First-principles data

According to r2SCAN, Ga₄Sc₂Y (space group #139) has an Y 4d partial density of states at the Fermi level per eV per Y atom of 0.96, a Sc 3d partial density of states at the Fermi level per eV per Sc atom of 1.05, a Ga 4s partial density of states at the Fermi level per eV per Ga atom of 0.025 and a Ga 4p partial density of states at the Fermi level per eV per Ga atom of 0.28.

According to HSE06, EuAu3(CN)6·3H2O (space group P63/mcm) has a calculated minimum vertical gap between the valence and conduction bands of 0.22 eV.

At the r2SCAN level, Ga₃RhCa (space group #107) shows a ρ × λ (worst axis) of 12.5 ×10⁻¹⁶ Ω m².

According to r²SCAN+rVV10, C₁₆H₁₂Cd₃N₂O₁₆ (space group #2) has a band-gap shift per unit pressure of -22.9 meV/GPa, a calculated band-gap deformation potential dE_g/d ln V of 0.66 eV, a calculated direct band gap deformation potential ∂Eg,dir/∂ln V of 1.16 eV and a bulk modulus of elasticity of 28.7 GPa.

At the r2SCAN level, Ru₃FeV₄ (space group #47) shows an optical dielectric constant (real part, 633 nm) of 9.0 and a dielectric loss factor ε″ at 633 nm wavelength of 29.

At the HSE06 level, BaB₂C₂ (space group #127) shows a calculated band-gap energy of 0.1 eV.

At the r²SCAN+U level, Cr₂Cd₂O₇ (space group #2) shows a convex hull distance ΔE_hull of 35 meV/atom and a calculated density of 5.19 g/cm³.

According to r2SCAN, Rh₃CoY₄ (space group #123) has a 4d orbital population per Y atom (occupied states) of 2.1, a centroid of the occupied Y 4d PDOS (EF = 0) of -2.29 eV, a 3d orbital population per Co atom (occupied states) of 7.8, a centroid of the occupied Co 3d PDOS (EF = 0) of -1.79 eV, a 4d orbital population per Rh atom (occupied states) of 8.4 and a centroid of the occupied Rh 4d PDOS (EF = 0) of -2.41 eV.

According to r2SCAN, the 119Sn Mössbauer spectrum of Sr3Cu2Sn4 (space group C2/m) has a mean isomer shift δ with respect to CaSnO₃ or SnO₂ of 1.92 mm/s.

According to r²SCAN+rVV10, Au₂Ba₆NS (space group #14) has a 3p orbital population per S atom (occupied states) of 5.3 and a centroid of the occupied S 3p PDOS (EF = 0) of -3.40 eV.

At the r2SCAN level, Mg₆YCa₂ (space group #191) shows a Vzz(Mg) of 1.31 ×10²¹ V/m², a η of the EFG at Mg of 0.72, a magnitude of the Mg quadrupole coupling constant of 6.33 MHz and a highest nuclear quadrupole resonance frequency of magnesium of 1.75 MHz.

At the r2SCAN level, Sr2Pd5Cu2Bi (space group P4/mbm) shows a 6p orbital population per Bi atom (occupied states) of 3.6 and a centroid of the occupied Bi 6p PDOS (EF = 0) of -2.99 eV.

According to r²SCAN+U, U₂CaCs₂O₇ (space group #139) has a formation energy per atom of -3.1 eV atom⁻¹.

At the r²SCAN+U level, Li4NiRuO6 (space group C2) shows a me* (9° from c*) of 5.2 m_0 and an electron mass parallel to the b-axis of 7.3 m_0.

According to r2SCAN, HfN (space group #194) has an interband contribution to ε2 at 0.5 eV of 6.2, an interband contribution to ε2 at 0.75 eV of 6.5, an interband contribution to ε2 at 1 eV of 5.1, an interband contribution to ε2 at 1.25 eV of 5.0, an interband contribution to ε2 at 1.5 eV of 4.5 and an interband contribution to ε2 at 2 eV of 4.0.

According to r2SCAN, Au₈Nb (space group #139) has a lightness in the CIE L*a*b* color space of 82, a CIELAB a* of 1, a b* of 8 and a CIELAB chroma C* of 9.

According to r²SCAN+U, NpFeSr₂O₆ (space group #14) has a hole effective mass along a of 2.2 m_0 and a hole effective mass along the b axis of 2.4 m_0.

According to r²SCAN+rVV10 shifted to the HSE06 gap, ordered SnSe₁.₅S₀.₅ (space group #166) has a zero-frequency electronic refractive index of 2.85, a high-frequency dielectric constant of 8.10, a n at 589 nm of 3.16, a Δn(λ → ∞) of 0.176, a birefringence Δn at 589 nm of 0.195 and a direct absorption edge (α = 1 μm⁻¹) of 1.86 eV.

According to HSE06, Ti₂HfS₆ (space group #162) has a calculated minimum vertical gap between the valence and conduction bands of 1.60 eV, a calculated fundamental gap including spin–orbit effects of 0.99 eV and a calculated minimum vertical band gap in the presence of SOC of 1.54 eV.

According to HSE06, Ba7H12Br2 (space group P-6) has a calculated band-gap energy of 4.4 eV.

According to r2SCAN, AgPtPdSb (space group #216) has an average Bader charge of Pd of -0.19 e, an average Bader charge of Pt of -0.62 e, an average Bader charge of Ag of 0.17 e and an average Bader charge of Sb of 0.63 e.

At the r²SCAN+rVV10 level, IrLa₆S₅ (space group #12) shows an elastic constant C11 of 124 GPa, an elastic constant C12 of 54.1 GPa, an elastic constant C13 of 61.4 GPa, an elastic constant C22 of 128 GPa, an elastic constant C23 of 60.1 GPa and an elastic constant C33 of 120 GPa.

At the r²SCAN shifted to the HSE06 gap level, Mo₂Cs₃O₈H (space group #12) shows a zero-frequency electronic refractive index of 1.76, a high-frequency dielectric constant of 3.11, a n at 589 nm of 1.79, a Δn(λ → ∞) of 0.093, a birefringence Δn at 589 nm of 0.100 and an Abbe number Vd of 36.

At the r²SCAN+U level, IrMnCa₂O₆ (space group #12) shows a density of states at the Fermi energy of 0.13 per eV per atom.